Calculated properties

| Crystal | Case | Theory | Remark | Isotropic ¹⁷O hyperfine coupling [MHz] | Principal ¹⁷O hyperfine value (smallest in size) [MHz] | Principal ¹⁷O hyperfine value (middle in size) [MHz] | Principal ¹⁷O hyperfine value (largest in size) [MHz] |
|---|---|---|---|---|---|---|---|
| non-crystalline In–Ga–Zn oxide with [In]:[Ga]:[Zn] = 2:3:1 | O atom (neighbours Ga at 1.89 Å (which has 5 O), Zn at 2.11 Å (4 O), In at 2.11 Å (4 O), Zn at 2.13 Å (4 O); 3.5 Å from the defect) at an O vacancy holding one H (charge 0; as H on metal; the missing O was bonded to 1 In, 1 Ga and 1 Zn; nearest metals Ga at 1.9 Å, Zn at 2.0 Å, In at 2.1 Å, In at 3.2 Å and In at 3.2 Å) | LAK on r2SCAN geometries | not checked against measurements; a learned potential made the glass; it may ionize in a larger cell; this form is never the stable one in HSE06 | -38.5 | -29.2 | -29.3 | -56.9 |
| amorphous InGaZnO4 of low density (5.24 g/cm³) | O atom (neighbours Ga at 1.87 Å (which has 4 O), Ga at 1.87 Å (4 O), In at 2.20 Å (3 O); 3.92 Å from the defect) at an O vacancy holding one H (charge 0; as H on metal; the missing O was bonded to 1 In and 2 Zn; nearest metals Zn at 1.6 Å, Zn at 2.0 Å, In at 2.1 Å, Zn at 3.8 Å and In at 4.0 Å) | DFT (r2SCAN) | not checked against measurements; a learned potential made the glass; it may ionize in a larger cell; this form is never the stable one in HSE06 | -115 | -108 | -108 | -130 |
| amorphous oxide of In and Zn in the atomic ratio 1:3 | O atom (neighbours Zn at 1.91 Å (which has 4 O), Zn at 1.93 Å (4 O), Zn at 1.96 Å (3 O), Zn at 2.01 Å (4 O); 5.97 Å from the defect) at an O vacancy holding one H (charge 0; as H on metal; the missing O was bonded to 4 Zn; nearest metals Zn at 1.9 Å, Zn at 2.1 Å, Zn at 2.1 Å, Zn at 2.7 Å and Zn at 3.3 Å) | DFT (r2SCAN) | not checked against measurements; a learned potential made the glass; the structure isn't a minimum in HSE06; it may ionize in a larger cell; this form is never the stable one in HSE06 | -31.0 | -24.7 | -25.1 | -43.1 |
| amorphous oxide of Ga and Zn in the atomic ratio 1:5 | O atom (neighbours Zn at 1.90 Å (which has 4 O), Zn at 1.96 Å (3 O), Zn at 2.01 Å (4 O); 1.62 Å from the defect) at an O vacancy holding one H (charge 0; as H on metal; the missing O was bonded to 2 Ga and 1 Zn; nearest metals Ga at 1.9 Å, Ga at 2.1 Å, Zn at 2.5 Å, Zn at 2.8 Å and Zn at 2.8 Å) | LAK on r2SCAN geometries | not checked against measurements; a learned potential made the glass; it may ionize in a larger cell; this form is never the stable one in HSE06 | -44.6 | -30.7 | -31.4 | -71.7 |
| non-crystalline In–Ga–Zn oxide with [In]:[Ga]:[Zn] = 1:4:1 | O atom (neighbours Zn at 1.86 Å (which has 4 O), Ga at 1.86 Å (5 O), Ga at 1.88 Å (3 O); 3.26 Å from the defect) at an O vacancy holding one H (charge 0; as H on metal; the missing O was bonded to 2 Ga and 1 Zn; nearest metals Ga at 1.8 Å, Ga at 1.9 Å, Zn at 2.1 Å, Zn at 3.5 Å and In at 3.7 Å) | DFT (r2SCAN) | not checked against measurements; a learned potential made the glass; it may ionize in a larger cell; this form is never the stable one in HSE06 | -75.6 | -64.9 | -65.1 | -96.8 |
| amorphous In₂O₃ | O atom (neighbours In at 2.10 Å (which has 4 O), In at 2.14 Å (6 O), In at 2.17 Å (5 O), In at 2.52 Å (6 O); 2.51 Å from the defect) at an O vacancy with one H 3.3 Å away (charge 0; as H on metal; the missing O was bonded to 3 In; the metals nearest to the vacant site are In at 1.6 Å, In at 2.1 Å, In at 2.4 Å, In at 3.1 Å and In at 3.8 Å) | HSE06 on r2SCAN geometries | not checked against measurements; a learned potential made the glass; this form is never the stable one in HSE06 | -67.1 | -56.1 | -56.1 | -89.0 |
| amorphous In-Ga-Zn oxide (In:Ga:Zn = 1:1:2) | O atom (neighbours Zn at 2.04 Å (which has 5 O), Zn at 2.06 Å (4 O), In at 2.08 Å (4 O), In at 2.33 Å (6 O); 2.31 Å from the defect) at an O vacancy with one H 4.3 Å away (charge 0; as H on metal; the missing O was bonded to 2 In and 2 Zn; the metals nearest to the vacant site are Zn at 1.9 Å, In at 2.1 Å, Zn at 2.2 Å, Zn at 2.6 Å and Zn at 3.2 Å) | HSE06 on r2SCAN geometries | not checked against measurements; a learned potential made the glass; it may ionize in a larger cell; this form is never the stable one in HSE06 | -44.6 | -34.2 | -34.7 | -65.0 |
| non-crystalline In–Ga–Zn oxide with [In]:[Ga]:[Zn] = 2:1:3 | O atom (neighbours Zn at 1.85 Å (which has 3 O), Zn at 1.92 Å (4 O), In at 2.09 Å (5 O); 2.56 Å from the defect) at an O vacancy with one H 3.0 Å away (charge 0; as H on metal; the missing O was bonded to 2 In and 2 Zn; the metals nearest to the vacant site are In at 1.8 Å, Zn at 2.1 Å, Zn at 2.1 Å, Zn at 2.5 Å and Zn at 3.4 Å) | HSE06 on r2SCAN geometries | not checked against measurements; a learned potential made the glass; the structure isn't a minimum in HSE06; this form is never the stable one in HSE06 | -45.9 | -37.7 | -38.3 | -61.6 |